Computed values

compound	case	functional	remark	result
freestanding (111)-oriented monoclinic Hf₀.₅Zr₀.₅O₂ (P21/c) thin film with a thickness of 6 cation layers	Hf and Zr in alternate planes, bare, doped with 2 N for O and 1 O vacancy per 49 Å² cell, dopants in the second cation layer	r²SCAN+rVV10	not checked against measurements; includes a lasting rearrangement of the host	nitrogen doping energy ΔE for film + NH₃ → doped film + H₂O 2.930 eV per N; Δ(E_vac,near − E_vac,far) on doping (faces near to and far from the dopants) -0.72 eV
freestanding (111)-oriented monoclinic HfO₂ (P21/c) thin film with a thickness of 6 cation layers	bare, doped with 2 N for O and 1 O vacancy per 49 Å² cell, dopants in the middle layers	one-shot HSE06 on r²SCAN+rVV10 orbitals and geometries	not checked against measurements	nitrogen doping energy ΔE for film + NH₃ → doped film + H₂O 3.047 eV per N